{"compound": "reduced-density amorphous InGaZnO4 (ρ = 5.53 g cm⁻³)", "system": "Zn atom (bonded to 3 O; to 4 O without the defect; 2.45 Å from the defect) at an O vacancy (charge 0; the missing O was bonded to 2 Ga and 3 Zn; nearest metals Zn at 1.7 Å, Ga at 1.7 Å, Ga at 2.3 Å, Zn at 2.4 Å and Zn at 2.5 Å)", "method": "LAK on r2SCAN geometries", "remark": "such values missed their lab check; a learned potential made the glass", "quadrupole coupling C_Q of ⁶⁷Zn [MHz]": -48.7}
{"compound": "a-Ga-Zn-O (cation ratio Ga:Zn = 1:5)", "system": "Zn atom (bonded to 5 O; 3.35 Å from the defect) at an O vacancy holding one H (charge -1; as H on metal; the missing O was bonded to 1 Ga and 2 Zn; nearest metals Zn at 1.8 Å, Zn at 2.1 Å, Zn at 2.7 Å, Zn at 2.7 Å and Ga at 2.9 Å)", "method": "HSE06 on r2SCAN geometries", "remark": "such values missed their lab check; a learned potential made the glass; metals trap two of the electrons, and in HSE06 such forms are almost never as stable as charge +1", "quadrupole coupling C_Q of ⁶⁷Zn [MHz]": 22.2}
{"compound": "a-Ga-Zn-O (cation ratio Ga:Zn = 2:1)", "system": "Zn atom (bonded to 6 O at 2.05 to 2.33 Å), pristine structure from quench run 1", "method": "HSE06 on r2SCAN geometries", "remark": "such values missed their lab check; a learned potential made the glass", "quadrupole coupling C_Q of ⁶⁷Zn [MHz]": -19.2}
{"compound": "a-In-Zn-O (cation ratio In:Zn = 1:3)", "system": "Zn atom (bonded to 4 O; 2.39 Å from the defect) at interstitial H (charge +1; as a hydroxyl; nearest metals Zn at 2.4 Å, Zn at 2.4 Å, Zn at 2.5 Å, Zn at 2.9 Å and Zn at 2.9 Å)", "method": "r2SCAN", "remark": "such values missed their lab check; a learned potential made the glass", "quadrupole coupling C_Q of ⁶⁷Zn [MHz]": -19.3, "field-gradient asymmetry η": 0.55}
{"compound": "amorphous indium gallium zinc oxide with an atomic ratio of In:Ga:Zn = 10:1:1", "system": "Zn atom (bonded to 4 O; 1.94 Å from the defect) at an O vacancy (charge +2; the missing O was bonded to 2 In, 1 Ga and 1 Zn; nearest metals Zn at 1.9 Å, In at 2.3 Å, In at 2.5 Å, Ga at 2.5 Å and Ga at 3.6 Å)", "method": "LAK on r2SCAN geometries", "remark": "such values missed their lab check; a learned potential made the glass", "quadrupole coupling C_Q of ⁶⁷Zn [MHz]": 26.9}
{"compound": "amorphous In-Zn oxide (In:Zn = 1:2)", "system": "Zn atom (bonded to 4 O; 2.44 Å from the defect) at interstitial H (charge +1; as a hydroxyl; nearest metals Zn at 2.4 Å, Zn at 2.6 Å, Zn at 2.6 Å, In at 2.7 Å and In at 2.8 Å)", "method": "LAK on r2SCAN geometries", "remark": "such values missed their lab check; a learned potential made the glass", "quadrupole coupling C_Q of ⁶⁷Zn [MHz]": 35.0}
{"compound": "amorphous indium gallium zinc oxide with an atomic ratio of In:Ga:Zn = 4:2:3", "system": "Zn atom (bonded to 4 O; 3.12 Å from the defect) at an O vacancy (charge 0; the missing O was bonded to 1 In, 1 Ga and 1 Zn; nearest metals Ga at 1.6 Å, Zn at 1.7 Å, In at 2.3 Å, In at 3.0 Å and Zn at 3.1 Å)", "method": "HSE06 on r2SCAN geometries", "remark": "such values missed their lab check; a learned potential made the glass; the sign means little, as η is near 1", "quadrupole coupling C_Q of ⁶⁷Zn [MHz]": 25.9}
{"compound": "amorphous indium gallium zinc oxide with an atomic ratio of In:Ga:Zn = 1:3:6", "system": "Zn atom (bonded to 4 O at 1.92 to 2.05 Å), pristine structure from quench run 2", "method": "HSE06 on r2SCAN geometries", "remark": "such values missed their lab check; a learned potential made the glass", "quadrupole coupling C_Q of ⁶⁷Zn [MHz]": 17.3}
{"compound": "amorphous indium gallium zinc oxide with an atomic ratio of In:Ga:Zn = 2:1:2", "system": "Zn atom (bonded to 4 O; to 5 O without the defect; 3.84 Å from the defect) at an O vacancy (charge 0; the missing O was bonded to 1 In and 2 Ga; nearest metals Ga at 1.6 Å, Ga at 1.6 Å, In at 2.7 Å, Ga at 3.2 Å and Zn at 3.3 Å)", "method": "LAK on r2SCAN geometries", "remark": "such values missed their lab check; a learned potential made the glass", "quadrupole coupling C_Q of ⁶⁷Zn [MHz]": 15.6}
{"compound": "a-In-Zn-O (cation ratio In:Zn = 1:5)", "system": "Zn atom (bonded to 5 O; 3.89 Å from the defect) at an O vacancy holding one H (charge +1; as H on metal; the missing O was bonded to 1 In and 3 Zn; nearest metals Zn at 1.9 Å, Zn at 2.0 Å, In at 2.4 Å, Zn at 2.8 Å and Zn at 3.1 Å)", "method": "LAK on r2SCAN geometries", "remark": "such values missed their lab check; a learned potential made the glass", "quadrupole coupling C_Q of ⁶⁷Zn [MHz]": 21.5}
{"compound": "amorphous In-Ga-Zn oxide (In:Ga:Zn = 5:1:3)", "system": "Zn atom (bonded to 4 O; 2.45 Å from the defect) at interstitial H (charge -1; as a hydroxyl; nearest metals Zn at 2.4 Å, Zn at 2.5 Å, In at 2.5 Å, In at 2.9 Å and In at 3.3 Å)", "method": "r2SCAN", "remark": "such values missed their lab check; a learned potential made the glass; it may ionize in a larger cell; metals trap two of the electrons, and in HSE06 such forms are almost never as stable as charge +1; includes a lasting rearrangement of the glass", "quadrupole coupling C_Q of ⁶⁷Zn [MHz]": 18.1, "field-gradient asymmetry η": 0.21}
{"compound": "amorphous indium gallium zinc oxide with an atomic ratio of In:Ga:Zn = 1:1:4", "system": "Zn atom (bonded to 4 O; 3.35 Å from the defect) at an O vacancy holding one H (charge +1; as H on metal; the missing O was bonded to 1 In, 1 Ga and 1 Zn; nearest metals In at 1.8 Å, Zn at 2.5 Å, Ga at 2.6 Å, In at 3.2 Å and Zn at 3.4 Å)", "method": "LAK on r2SCAN geometries", "remark": "such values missed their lab check; a learned potential made the glass; the sign means little, as η is near 1", "quadrupole coupling C_Q of ⁶⁷Zn [MHz]": -16.8}
{"compound": "amorphous In-Ga-Zn oxide (In:Ga:Zn = 2:1:1)", "system": "Zn atom (bonded to 4 O at 1.93 to 2.03 Å), defect-free, quenched sample 1", "method": "r2SCAN", "remark": "such values missed their lab check; a learned potential made the glass", "quadrupole coupling C_Q of ⁶⁷Zn [MHz]": -15.5, "field-gradient asymmetry η": 0.30}
{"compound": "amorphous In-Ga-Zn oxide (In:Ga:Zn = 1:1:2)", "system": "Zn atom (bonded to 4 O; 3.19 Å from the defect) at interstitial H (charge -1; as H on metal; nearest metals Ga at 1.6 Å, Ga at 2.4 Å, In at 2.4 Å, Zn at 2.5 Å and Zn at 3.2 Å)", "method": "LAK on r2SCAN geometries", "remark": "such values missed their lab check; a learned potential made the glass; usually not the lowest form at this charge", "quadrupole coupling C_Q of ⁶⁷Zn [MHz]": 21.9}
{"compound": "amorphous indium gallium zinc oxide with an atomic ratio of In:Ga:Zn = 2:1:3", "system": "Zn atom (bonded to 4 O at 1.94 to 2.02 Å), pristine structure from quench run 1", "method": "r2SCAN with semicore states", "remark": "such values missed their lab check; a learned potential made the glass; the sign means little, as η is near 1", "quadrupole coupling C_Q of ⁶⁷Zn [MHz]": -14.4}
{"compound": "amorphous indium gallium zinc oxide with an atomic ratio of In:Ga:Zn = 2:2:1", "system": "Zn atom (bonded to 4 O at 1.87 to 2.35 Å), pristine structure from quench run 2", "method": "r2SCAN", "remark": "such values missed their lab check; a learned potential made the glass; the sign means little, as η is near 1", "quadrupole coupling C_Q of ⁶⁷Zn [MHz]": 33.3, "field-gradient asymmetry η": 0.94}